| formula | case | method | remark | result |
|---|---|---|---|---|
| first transition state in the aqueous cleavage of the Si-N bond of Si(NH2)2F-NHSiH3 (a cluster model of silicon nitride) by water (helped by ethylenediamine) | 3 further explicit waters, etchant at 1 mol/L, associative path; at this point: Si-O forms | B3LYP-D4/C-PCM | - | length of the Si–N bond to the leaving group 1.719 angstrom; imaginary frequency (absolute value) 108 1/cm; incipient Si–O bond length 2.702 angstrom; attack angle relative to the bond to the leaving group 79 degrees |
| the first transition state in the aqueous cleavage of the Si-N bond of Si(NH2)3-NHCH3 (a cluster model of SiCN) by HF with H3O⁺ | 3 further explicit waters, etchant at 1 mol/L, its parts already together, associative path; at this point: Si-O forms | B3LYP-D4/C-PCM | - | length of the Si–N bond to the leaving group 1.842 angstrom; imaginary frequency (absolute value) 115 1/cm; incipient Si–O bond length 2.678 angstrom; attack angle relative to the bond to the leaving group 166 degrees |
| third transition state in the aqueous cleavage of the Si-N bond of SiH2(NH2)-NHSiH3 (a cluster model of hydrogen-rich nitride or polysilazane) by HF | 3 further explicit waters, etchant at 1 mol/L, associative path; at this point: Si-N breaks | B3LYP-D4/C-PCM | - | length of the Si–N bond to the leaving group 2.468 angstrom; imaginary frequency (absolute value) 86 1/cm |
| fourth intermediate in the aqueous cleavage of the Si-N bond of Si(NH2)2F-NHSiH3 (a cluster model of silicon nitride) by HF2⁻ | 2 further explicit waters, etchant at 1 mol/L, associative path; at this point: adduct | B3LYP-D4/C-PCM | - | length of the Si–N bond to the leaving group 1.970 angstrom |
| first intermediate in the aqueous cleavage of the Si-N bond of Si(NH2)F2-NHSiH3 (a cluster model of silicon nitride) by HF with H3O⁺ | 3 further explicit waters, etchant at 1 mol/L, its parts already together, associative path; at this point: adduct | B3LYP-D4/C-PCM | - | length of the Si–N bond to the leaving group 1.704 angstrom; Si–O bond distance (new bond) 1.723 angstrom; entering group–reaction centre–leaving group bond angle 124 degrees |
| third saddle point on the path by which the HF2⁻ anion cleaves the Si–N bond of the silicon nitride model compound Si(NH2)3-NHSi(OH)3 in water | 3 further explicit waters, etchant at 1 mol/L, associative path; at this point: H transfer | B3LYP-D4/C-PCM | - | length of the Si–N bond to the leaving group 2.079 angstrom; imaginary frequency (absolute value) 654 1/cm |
| intermediate in the aqueous cleavage of the Si-N bond of Si(NH2)3-NHSiH3 (a cluster model of silicon nitride) by water (helped by NH3) | 3 further explicit waters, etchant at 1 mol/L, associative path; at this point: adduct | B3LYP-D4/C-PCM | - | length of the Si–N bond to the leaving group 1.770 angstrom; Si–O bond distance (new bond) 1.859 angstrom; entering group–reaction centre–leaving group bond angle 89 degrees |
| first intermediate in the aqueous cleavage of the Si-N bond of Si(NH2)2-NH in the ring Si(NH2)2NH(SiH2NH)3 (a cluster model of silicon nitride) by HF | 3 further explicit waters, etchant at 1 mol/L, associative path; at this point: adduct | B3LYP-D4/C-PCM | - | length of the Si–N bond to the leaving group 1.735 angstrom; Si–F bond distance (new bond) 1.754 angstrom; entering group–reaction centre–leaving group bond angle 89 degrees |
| fifth transition state in the aqueous cleavage of the Si-N bond of SiF3-NHSiH3 (a cluster model of silicon nitride) by water (helped by H2PO4⁻) | 3 further explicit waters, etchant at 1 mol/L, associative path; at this point: Si-O breaks | B3LYP-D4/C-PCM | - | length of the Si–N bond to the leaving group 1.873 angstrom; imaginary frequency (absolute value) 46 1/cm |
| the third intermediate in the aqueous cleavage of the Si-N bond of Si(NH2)2F-NHSiH3 (a cluster model of silicon nitride) by NH2OH (by its O) | 3 further explicit waters, etchant at 1 mol/L, associative path; at this point: adduct | B3LYP-D4/C-PCM | - | length of the Si–N bond to the leaving group 1.732 angstrom; Si–O bond distance (new bond) 1.680 angstrom; entering group–reaction centre–leaving group bond angle 120 degrees |
| intermediate of the gas-phase reaction HN(CH3)2 + Si(OH)(OSiH3)3 → H2O + Si(OSiH3)3(N(CH3)2) | singlet, whose only reacting bonds are the old H-N and the new Si-N; second reactant: a molecular model of a lone silanol; surface modeled: silica | ωB97X-D3(BJ) | - | distance between the Si and N atoms that become bonded in the reaction 1.84 angstrom; Si-N Mayer bond order (bond formed by the reaction) 0.83 |
| second saddle point along the path for aqueous-phase Si–N cleavage by OH⁻ in a Si(NH2)2(OH)–NHSiH3 cluster representing silicon nitride | 1 further explicit water, etchant at 1 mol/L, associative path; at this point: Si-N breaks and 2 H transfers | B3LYP-D4/C-PCM | - | length of the Si–N bond to the leaving group 2.037 angstrom; imaginary frequency (absolute value) 1006 1/cm |
| second transition state in the aqueous cleavage of the Si-N bond of Si(OSiH3)(NH2)2-NHSiH3 (a cluster model of silicon oxynitride) by HF | 3 further explicit waters, etchant at 1 mol/L, associative path; at this point: Si-O forms and 2 H transfers | B3LYP-D4/C-PCM | - | length of the Si–N bond to the leaving group 1.714 angstrom; imaginary frequency (absolute value) 64 1/cm; incipient Si–O bond length 3.071 angstrom; attack angle relative to the bond to the leaving group 171 degrees |
| second reaction intermediate for Si–N bond cleavage by H3PO4 in the silicon nitride cluster model Si(NH2)(OH)2-NH2 in aqueous solution | 3 further explicit waters, etchant at 1 mol/L, associative path; at this point: adduct | B3LYP-D4/C-PCM | - | length of the Si–N bond to the leaving group 1.934 angstrom |
| fourth intermediate in the aqueous cleavage of the Si-N bond of Si(NH2)3-NHSiF3 (a cluster model of silicon nitride) by HF with H3O⁺ | 3 further explicit waters, etchant at 1 mol/L, its parts already together, associative path; at this point: adduct | B3LYP-D4/C-PCM | - | length of the Si–N bond to the leaving group 1.800 angstrom |
| first transition state in the aqueous cleavage of the Si-N bond of Si(OH)2-NH in the ring Si(OH)2NH(SiH2NH)2 (a cluster model of silicon nitride) by HF | 3 further explicit waters, etchant at 1 mol/L, associative path; at this point: Si-F forms | B3LYP-D4/C-PCM | - | length of the Si–N bond to the leaving group 1.891 angstrom; imaginary frequency (absolute value) 134 1/cm; incipient Si–F bond length 2.419 angstrom; attack angle relative to the bond to the leaving group 177 degrees |
| first transition state in the aqueous cleavage of the Si-N bond of SiF3-NHSiH3 (a cluster model of silicon nitride) by HF2⁻ with NH4⁺ | 3 further explicit waters, etchant at 1 mol/L, its parts already together, associative path; at this point: Si-F forms | B3LYP-D4/C-PCM | the vibrations don't confirm a saddle | length of the Si–N bond to the leaving group 1.662 angstrom; imaginary frequency (absolute value) 29 1/cm; incipient Si–F bond length 3.260 angstrom; attack angle relative to the bond to the leaving group 61 degrees |
| third intermediate in the aqueous cleavage of the Si-N bond of Si(NH2)3-N(CH3)SiH3 (a cluster model of SiCN) by H3PO4 | 3 further explicit waters, etchant at 1 mol/L, associative path; at this point: adduct | B3LYP-D4/C-PCM | - | length of the Si–N bond to the leaving group 2.005 angstrom; Si–O bond distance (new bond) 1.681 angstrom; entering group–reaction centre–leaving group bond angle 85 degrees |
| transition state 3 for aqueous-phase rupture of the Si–N bond by H₂O with NH3 assistance in a Si(NH2)2(OH)-NHSiH3 cluster representing silicon nitride | 3 further explicit waters, etchant at 1 mol/L, associative path; at this point: H transfer | B3LYP-D4/C-PCM | - | length of the Si–N bond to the leaving group 1.923 angstrom; imaginary frequency (absolute value) 984 1/cm |
| first intermediate formed when OH⁻ cleaves the Si-N bond of Si(NHSiH3)(NH2)2-NHSiH3 (a silicon nitride model cluster) in water | 3 further explicit waters, etchant at 1 mol/L, associative path; at this point: adduct | B3LYP-D4/C-PCM | - | length of the Si–N bond to the leaving group 1.771 angstrom; Si–O bond distance (new bond) 1.846 angstrom; entering group–reaction centre–leaving group bond angle 91 degrees |
| first transition state in the aqueous cleavage of the Si-N bond of Si(OSiH3)2(OH)-NHSiH3 (a cluster model of silicon oxynitride) by OH⁻ | 3 further explicit waters, etchant at 1 mol/L, associative path; at this point: Si-O forms and H transfer | B3LYP-D4/C-PCM | - | length of the Si–N bond to the leaving group 1.707 angstrom; imaginary frequency (absolute value) 134 1/cm; incipient Si–O bond length 2.524 angstrom; attack angle relative to the bond to the leaving group 78 degrees |
| first intermediate in the aqueous cleavage of the Si-N bond of Si(OH)3-NH2 (a cluster model of silicon nitride) by water (helped by NH4⁺) | 3 further explicit waters, etchant at 1 mol/L, associative path; at this point: adduct | B3LYP-D4/C-PCM | - | length of the Si–N bond to the leaving group 1.925 angstrom |
| first intermediate formed when OH⁻ cleaves the Si-N bond of Si(NH2)2F-NHSiH3 (a silicon nitride model cluster) in water | 2 further explicit waters, etchant at 1 mol/L, associative path; at this point: adduct | B3LYP-D4/C-PCM | - | length of the Si–N bond to the leaving group 1.752 angstrom; Si–O bond distance (new bond) 1.770 angstrom; entering group–reaction centre–leaving group bond angle 91 degrees |
| second transition state in the aqueous cleavage of the Si-N bond of Si(NH2)F2-N(SiH3)2 (a cluster model of silicon nitride) by water | 3 further explicit waters, in pure water, associative path; at this point: 3 H transfers | B3LYP-D4/C-PCM | - | length of the Si–N bond to the leaving group 1.758 angstrom; imaginary frequency (absolute value) 462 1/cm |